Calculated properties

formula; space group; theory; elastic constant C44 [GPa]; Poisson's ratio (Hill average); longitudinal speed of sound in a polycrystal [km/s]; transverse speed of sound in a polycrystal [km/s]; elastic Debye temperature [K]
AgAu3Ga4O8; R-3m; DFT-PBEsol; 27.02; 0.346; 5.061; 2.457; 359.5
Ca2AgCuAs2; P-6m2; MACE-MPA-0 (machine-learned potential); 29.83; 0.269; 4.351; 2.445; 290.6